Calculated properties

rev-vdW-DF2 predicts that gaseous Ba(C11H21N2)2 (C11H21N2 has SMILES CC(=CC(C)=NC(C)C)[N-]C(C)C) (from the crystal with space group C2/c, 2 formula units per primitive cell, hypothetical packing copied from the Sr analogue) has a lowest harmonic wavenumber of 11 cm-1.